Calculated properties

Formula, Symmetry, System, Method, Calculated widest band gap in the vicinity of the Fermi level [eV], Calculated occupied-unoccupied gap [eV]
Cs2LiPO4, Cmc21, "Na_Li center, 1 in 4", AM05, 4.360, 4.360
Cd4HgSeTe4, I-4, -, HSE06 hybrid DFT, 1.145, 1.145
HgZn3Se2Te2, R3m, "Cd_Zn center (site 2 of 3), 1 in 12", HSE06 hybrid DFT, 0.492, 0.492
YSc2In3N6, Pmm2, -, HSE06 hybrid DFT, 2.343, 2.343